At the PBEsol level, rutile TiO2 with 1 Be for Ti and 2 Sb for Ti in 16 formula units (lowest arrangement found, stress-free, space group P1, the ideal rutile cell's axes a ≤ b, single domain at 0 K and fixed strain) (remark: the same calculation in r2SCAN+rVV10 missed its lab check; the rutile cell is partly reconstructed; the rutile cell can't hold a distortion that may lower it; the cell is polar, so this may be a frozen ferroelectric's response; undoped rutile TiO2 comes out much too soft) shows a large-signal permittivity along c over ±1 MV/cm of 160, a P(1 MV/cm) − P(0) along c in the stiffer sense of 13.91 μC/cm², a stored energy density U for a 1 MV/cm field in the less polarizable sense of the c axis of 6.19 J/cm³, a field-induced polarization at 1 MV/cm along c (softer field polarity) of 14.24 μC/cm² and a stored energy density at 1 MV/cm along c (softer field polarity) of 6.34 J/cm³.

According to LDA, phosphorus- and nitrogen-doped TiO2 anatase (1 P in place of titanium and 1 N in place of oxygen in 16 formula units) (most stable configuration found, cell and ions fully relaxed, P1 symmetry, ideal anatase axes (a ≤ b), single-domain response at fixed strain, T = 0 K) (remark: the same calculation in r2SCAN+rVV10 missed its lab check; the cell is polar, so this may be a frozen ferroelectric's response) has a differential permittivity along b averaged over fields from −1 to +1 MV/cm of 44.6, an electric-field-induced polarisation at 1 MV/cm along the stiffer of +b and −b of 3.84 μC/cm², a volumetric capacitive energy density at 1 MV cm⁻¹ along b, for the field sign giving the smaller induced polarization of 1.91 J/cm³, an induced polarization ΔP at E = 1 MV/cm in the more polarizable sense of b of 3.88 μC/cm² and a stored energy density at 1 MV/cm along the b axis for the softer field polarity of 1.94 J/cm³.